At the r2SCAN+D3(BJ) level, Zr3S2Se4 (P3m1, #156) shows an effective mass of electrons of 0.56 m₀.
At the DFT-LDA level, CsBaAs (P4/nmm, #129) (remark: doubtful: it includes the strain energy of another functional's geometry) shows a formation energy of -0.76 eV atom⁻¹.
According to SevenNet-0 (machine-learned potential), BaPb2F6 (Immm, #71) has a lowest optical phonon frequency at Γ (imaginary shown as negative) of 38.24 cm^-1.
At the DFT (PBEsol) level, Sc2Te3 (P21/m) shows a lowest optical phonon frequency at Γ (imaginary shown as negative) of 54.14 cm^-1.
At the DFT (PBEsol) level, Pb2Si (I-4m2, #119) shows a lowest optical phonon frequency at Γ (imaginary shown as negative) of 11.16 cm^-1.
According to DFT-LDA, Y3Al (Pm-3m, #221) has a density of states N(E) averaged over approximately EF ± 0.2 eV of 1.172 states/eV per atom and a Fermi-surface average of vF of 3.058 10⁵ m/s.
According to PET-MAD-S 1.6 (machine-learned potential), SnGeSi4 (P3m1, #156) (uniaxial strain ε = +1.6% along [0001]) (remark: without LO-TO splitting) has a highest phonon wavenumber at q = 0 (without LO–TO splitting) of 486 cm^-1.
According to PBEsol+DMFT, RuIrNiAl3 (P3m1, #156) has a largest long-lived d-shell local moment in the paramagnetic state of 0.087 Bohr magnetons, an instantaneous d-shell moment (maximum over sites) of 1.346 Bohr magnetons and an effective mass enhancement of 1.151.
According to MACE-MPA-0 (machine-learned potential), MgGd3O (Pm-3m, #221) (remark: not the ground state) has a formation energy of -1.21 eV atom⁻¹.
At the r2SCAN meta-GGA level, beta-BiAsO4 (remark: doubtful: two programs disagree under PBEsol) shows a shortest As–neighbor distance in the first coordination shell of 1.701 Å and a longest center-to-vertex distance in the As coordination polyhedron of 1.701 Å.
At the HSE12s level, BaAu2SiSe2Te2 (C2, #5) shows a computed Eg (direct) of 1.521 eV, a harmonic mean of the directional hole effective masses of 0.482 m₀, a G_VRH of 8.79 GPa, an isotropic Young's modulus in the Voigt–Reuss–Hill (VRH) scheme of 23.39 GPa, a Poisson's ratio (Hill) of 0.330 and a vL (polycrystal) of 2.311 km s⁻¹.
According to PBEsol+DMFT, Nb4CN (C2/m, #12) has a largest long-lived d-shell local moment in the paramagnetic state of 0.096 Bohr magnetons, an instantaneous d-shell moment (maximum over sites) of 1.684 Bohr magnetons and an effective mass enhancement of 1.092.
At the MACE-MPA-0 (machine-learned potential) level, Ga2BNP2 (Cm, #8) (remark: without LO-TO splitting) shows a highest phonon wavenumber at q = 0 (without LO–TO splitting) of 586 cm^-1.
According to r2SCAN meta-GGA, LaRh2Si2N (I4/mmm) (+3% biaxial strain in the (100) plane) has a density of states N(E) averaged over approximately EF ± 0.2 eV of 0.375 states/eV per atom, an E(ε) − E(0) of 24.18 meV atom⁻¹ and an avg. in-plane stress (+ = tension) of 7.877 GPa.
At the DFT (PBEsol) level, Cu3In2 (C2/m, #12) (remark: without LO-TO splitting) shows a highest phonon wavenumber at q = 0 (without LO–TO splitting) of 183 cm^-1.
According to r2SCAN meta-GGA, BaTa2As2O11 (R-3m, #166) has a computed VBM–CBM gap of 3.32 eV.
At the DFT-LDA level, CoBiTe (Pmn21, #31) shows a density of states N(E) averaged over approximately EF ± 0.2 eV of 0.451 states/eV per atom.
According to DFT (PBEsol), MgTlBiCl6 (P312, #149) has a harmonic mean of the directional hole effective masses of 1.945 m₀, a G_VRH of 6.63 GPa, an isotropic Young's modulus in the Voigt–Reuss–Hill (VRH) scheme of 17.76 GPa, a c11 of 36.99 GPa and a c12 of 22.24 GPa.
At the DFT-LDA level, KC2O2 (C2/m) shows a mean high-frequency relative permittivity of 2.537 and a n_avg (long-wavelength limit, mean over directions) of 1.593.
According to TM, CrMo3Ru2 (R-3m, #166) ((11-20) biaxial strain, ε∥ = +2.4%, ε⊥ = 0) (remark: doubtful) has a density of states N(E) averaged over approximately EF ± 0.2 eV of 0.719 states/eV per atom.
At the r2SCAN meta-GGA level, BaSrBi10 (C2/m) (+2.25% shear strain between [010] and [100]) (remark: doubtful: it relaxed to a cell whose proportions differ from the given one's by over 8%; without LO-TO splitting) shows a highest phonon wavenumber at q = 0 (without LO–TO splitting) of 129 cm^-1.
According to DFT (PBEsol), La6InAgZn4 (I4/mmm, #139) has a density of states N(E) averaged over approximately EF ± 0.4 eV of 0.960 states/eV per atom.
At the MACE-MPA-0 (machine-learned potential) level, Ba2IrO4 (I4/mmm, #139) (remark: without LO-TO splitting) shows a highest phonon wavenumber at q = 0 (without LO–TO splitting) of 488 cm^-1.
At the r2SCAN+rVV10 level, FeNiP (P-62m) (+5.4% shear strain between [11-20] and [0001]) shows a density of states N(E) averaged over approximately EF ± 0.2 eV of 0.624 states/eV per atom, a spin polarization P close to the Fermi level of -34.06 %, a largest on-site spin moment of 2.317 Bohr magnetons, an E(ε) − E(0) of 9.181 meV atom⁻¹ and a shear stress τ of 4.995 GPa.
At the r2SCAN meta-GGA level, marcasite-type FeSe2 (Pnnm) (at 4 GPa) shows a G_VRH of 109.4 GPa, an isotropic Young's modulus in the Voigt–Reuss–Hill (VRH) scheme of 262.1 GPa, a Poisson's ratio (Hill) of 0.198, a vL (polycrystal) of 6.260 km s⁻¹ and a vt (polycrystal) of 3.841 km s⁻¹.
According to PET-MAD-S 1.6 (machine-learned potential), Ga6PAs2Sb3 (P3m1) (remark: without LO-TO splitting) has a highest phonon wavenumber at q = 0 (without LO–TO splitting) of 353 cm^-1.
According to PBEsol+DMFT, NiSi (P213) (on the lattice of NiGe) has a largest long-lived d-shell local moment in the paramagnetic state of 0.024 Bohr magnetons, an instantaneous d-shell moment (maximum over sites) of 0.983 Bohr magnetons and an effective mass enhancement of 1.173.
At the r2SCAN meta-GGA level, MoWC2 (P-1) shows a V/N of 11.3 Å3/atom.
According to MACE-MPA-0+D3(BJ) (machine-learned potential), HfSn2S3Se3 (R3, #146) has a lowest optical phonon frequency at Γ (imaginary shown as negative) of 55.82 cm^-1.
According to r2SCAN meta-GGA, GeO2 (Pnma, #62) (remark: without LO-TO splitting) has a highest phonon wavenumber at q = 0 (without LO–TO splitting) of 847 cm^-1. Measurements on GeO2 (rutile, P42/mnm) find a highest zone-centre phonon of 870 cm⁻¹ (B2g Raman).
According to r2SCAN+SOC, InGa5AlP7 (R3m, #160) has a computed Eg (direct) of 1.549 eV.
According to optB86b-vdW, RbCsAg3AuSb2 (Cm, #8) has a V/N of 37.0 Å3/atom.